amorphous TiO2, reaction Ti-O + HCl → Ti-Cl + H-O of one molecule with one Ti-O bond, mean over 3 typical bonds / rev-vdW-DF2 on r²SCAN+rVV10 geometries (remark: the same calculation in r2SCAN+rVV10 missed its lab check on reaction energies; a learned potential made the glass; the search is unsure in glasses with a metal; many such bonds gave no path; at some sites the attacked bond doesn't fully break) / product-state energy with the free molecule plus empty glass as the zero of energy (negative = more stable) 1.25 eV